First-principles data

In-Ga-Zn oxide (amorphous, 1:4:1 metal atomic ratio), Ga atom (bonded to 4 O at 1.86 to 1.87 Å), no defects, quench #4 | r²SCAN (remark: such values missed their lab check; a learned potential made the glass) | nuclear quadrupole coupling constant C_Q of ⁷¹Ga: 11.1 MHz | asymmetry parameter η of the electric field gradient tensor: 0.43